Computed values

1. In2La2BaSe7 in Pbam: optB88-vdW average volume per atom 28 Å³/atom